Simulation summary

crystal  system  functional  remark  result
monoclinic HfO2(-111) hydroxylated to 2.3 bridged and 2.3 terminal OH groups/nm²  C atom (in C12H14Hf; bonded to 3 C and Hf; C-C 1.41 to 1.49 Å, C-Hf 2.62 Å) of the adsorbed product of the step O-H* + O-Hf(MeCp)2(OMe)* → (O)2Hf(MeCp)2* + MeOH (earlier: Hf(MeCp)2Me(OMe) binds at O-H and loses Me as CH4), adsorbed at an areal density of 0.76/nm²  r²SCAN+rVV10  the product may have lower forms  height z (z = 0 at the top heavy atom of the adsorbate-free surface) 2.4 Å
Fe substituting for Ga together with added H near the amorphous SiO2/amorphous InGaZnO4 interface (structural model 2)  at a depth of 4.1 Å in amorphous InGaZnO4 from interface 1  HSE06 hybrid DFT  one site in one model; the glass itself may hold the carrier; an unsure charge correction; this method missed its lab check  E_t − E_v (+2/+1), a-InGaZnO4 0.85 eV